Simulation summary

Task: estimate the CCSD(T)//ωB97X-D3(BJ) result for the gas-phase dissociation TiMeF3 → TiMeF2 + F (remark: not checked against measurements).
Answer: BDE at 0 K 6.11 eV

Q: What does r2SCAN-D4//ωB97X-D3(BJ) give for cleavage of the GaBr2–I bond in gas-phase GaBr2I (remark: not checked against measurements)?
A: The BDE at 0 K is 2.81 eV.

Task: estimate the B2GP-PLYP-D3(BJ)//ωB97X-D3(BJ) result for the gas-phase dissociation Fe(C6H6) → Fe + C6H6 (remark: not checked against measurements).
Answer: BDE at 0 K 0.18 eV

Q: What does B2GP-PLYP-D3(BJ)//ωB97X-D3(BJ) give for the gas-phase dissociation AsH2(SiMe3) → AsH(SiMe3) + H (remark: not checked against measurements)?
A: The BDE at 0 K is 3.03 eV.

Q: What does PBE0-D3(BJ)//ωB97X-D3(BJ) give for gas-phase IrO(OH) fragmentation yielding IrO and OH (remark: not checked against measurements; a ground state's spin is unsure)?
A: The BDE at 0 K is 4.31 eV.

Task: estimate the B2GP-PLYP-D3(BJ)//ωB97X-D3(BJ) result for the gas-phase dissociation Si(OMe)2(OtBu) → Si(OMe)(OtBu) + OCH3 (remark: not checked against measurements).
Answer: BDE at 0 K 2.88 eV

Task: estimate the r2SCAN-D4//ωB97X-D3(BJ) result for gas-phase CH3CF2CH3 fragmentation yielding CH3CF2 and CH3 (parent molecule: 2,2-difluoropropane) (remark: not checked against measurements).
Answer: BDE at 0 K 3.69 eV

Q: What does B2GP-PLYP-D3(BJ)//ωB97X-D3(BJ) give for the gas-phase dissociation AlBr3(NHMe2) → AlBr2(NHMe2) + Br (remark: not checked against measurements)?
A: The BDE at 0 K is 4.61 eV.